Within DFT-PBEsol, TaRhAu (space group I4mm) (-1.2% biaxial strain in the (001) plane) is found to have a density of states N(E) averaged over approximately EF ± 0.2 eV of 0.591 states/eV per atom, a Fermi-surface average of vF of 3.664 10⁵ m/s, a ΔE vs. the undeformed cell of 5.769 meV atom⁻¹ and a mean in-plane stress σ∥ (positive = tensile) of -4.789 GPa.
Within DFT-HSE06, GaAl5B2N8 (space group #156) is found to have an E_form of -1.12 eV per atom.
Within MACE-MPA-0 (machine-learned potential), SnGe5 (space group #11) (+1% biaxial strain parallel to (001)) is found to have a ΔE vs. the undeformed cell of 1.925 meV atom⁻¹ and a mean in-plane stress σ∥ (positive = tensile) of 1.203 GPa.
Pb3Zn2CdS3Se3 (space group Cm) was studied in DFT-r2SCAN, where its atomic volume equals 28.1 Å³ per atom.
ordered Al0.6In0.4N (space group #71) was studied in DFT-r2SCAN, where its minimum optical phonon frequency ω_min at the Γ point (imaginary modes negative) equals -158.0 1/cm.
Within DFT-r2SCAN, Bi2Si3O9 (space group #176) (+1.5% biaxial (10-10) strain at constant perpendicular cell length) is found to have a mean nearest-neighbour (NN) spacing of 1.698 Å, a shortest Bi nearest-neighbour distance of 2.149 Å and a longest Bi–X distance (X = first-shell neighbor) of 2.160 Å.
Mg2Cd4Se2S3Te (space group #8) (+3.6% [100]/[010] shear strain) was studied in evGW@r²SCAN, where its calculated direct band gap equals 2.438 eV.
Within DFT-PBEsol, Ag4CuBr5 (space group #160) is found to have a calculated direct band gap of 0.362 eV.